Simulation summary

crystal	space group	case	functional	result
Au₄InPbSb₂	Fmmm, orthorhombic	-	r2SCAN+SOC	average DOS within approximately ±0.4 eV of the Fermi level 0.410 states/eV per atom
titanium monosulfide (TiS)	P6̄m2, hexagonal	O atom occupying a S lattice site (OS), on 1 of 18 sublattice sites	r2SCAN+rVV10	substitution energy E_sub -0.64 eV
MgNd₂Ni₂	P4/mbm, tetragonal	-	LDA+U	average DOS within approximately ±0.2 eV of the Fermi level 0.715 states/eV per atom; degree of spin polarisation around E_F 7.08 %; highest spin moment of any atom 2.910 μB
Sc₂InAlN₄	P4mm, tetragonal	Ti atom occupying a Sc lattice site (TiSc) (site 2 of 2), on 1 of 8 sublattice sites	AK13	computed widest gap in the density of states around E_F 0.457 eV; computed E_LUMO − E_HOMO 0.000 eV
MnRhP	Pnma	-	r2SCAN	longitudinal acoustic velocity (polycrystalline average) 5.645 km s⁻¹; transverse elastic wave velocity in the polycrystal 3.001 km s⁻¹; Debye temperature from elastic constants 420.7 K
Sn₂PtS₆	C2/m, monoclinic	isolated sheet, layer count 2	rev-vdW-DF2	conduction band minimum below the vacuum level 5.05 eV
InGa₅Al₂N₂P₆	Cm, monoclinic	-	r2SCAN	ΔE_f -0.37 eV/atom
silver aluminate (AgAlO₂)	I4̄2d, tetragonal	(110) face, film 7.0 angstroms in thickness	r2SCAN	ionization energy 6.09 eV
HfZrRuRh	F4̄3m, cubic	-	r2SCAN	average DOS within approximately ±0.2 eV of the Fermi level 0.740 states/eV per atom
Sc₈C₃Se₃O	R3̄m, rhombohedral	neutral O interstitial (Oᵢ), 30-atom host supercell	PBEsol	average DOS within approximately ±0.4 eV of the Fermi level 0.335 states/eV per atom
HfNbCS	P6̄m2, hexagonal	-	PET-OMat-S (machine-learned potential)	frequency of the lowest Γ-point optical mode (negative values denote imaginary frequencies) 78.59 cm-1
MgPd5Ag4	P4/mmm	(101) surface, 9.3 Å film	r2SCAN+rVV10	specific surface energy 1.76 J m-2